Computed values

A Cd-for-Mg substitution in magnesium zinc selenide MgZnSe₂ (P-4m2, No. 115) (ordered compound, μi set to the pure elements) was studied in rev-vdW-DF2 with HSE06 band edges (remark: not checked against measurements), where its formation energy with Fermi level in mid gap equals 1.44 eV and its most stable charge with Fermi level in mid gap equals 0.00 e.
An O atom (bonded to 4 In at 2.12 to 2.26 Å) in amorphous In-Ga-Zn oxide (In:Ga:Zn = 5:1:3) (defect-free, quenched sample 5) was studied in r2SCAN with semicore states (remark: such values missed their lab check; a learned potential made the glass), where its quadrupole coupling C_Q of ¹⁷O equals -1.58 MHz.
Within DFT-r2SCAN, cleavage on the (10-11) plane of Y (P63/mmc) (cut between atomic planes 2.32 Å apart) (remark: a lower, probably false magnetic state was set aside) is found to have a rigid separation energy (at a rigid opening of 1.05 Å) of 0.686 J/m², a rigid separation energy (at a rigid opening of 1.4 Å) of 0.985 J/m², a rigid separation energy (at a rigid opening of 1.9 Å) of 1.355 J/m², a rigid separation energy (at a rigid opening of 2.6 Å) of 1.731 J/m², a rigid separation energy (at a rigid opening of 3.6 Å) of 2.019 J/m² and a rigid separation energy (rigidly separated, far apart) of 2.176 J/m².
A complex of a S-for-As substitution and a Ga-on-As antisite defect in gallium arsenide (GaAs) (charge 0, spin 1/2, about C1 symmetry, nucleus: Ga with 4 Ga at 2.37 to 2.52 Å, part of the defect and with the most spin) was studied in DD-PBE0 on HSE06 geometries (remark: sensitive to the k-mesh), where its net spin on the atom (in its Voronoi cell) equals 0.213 electrons.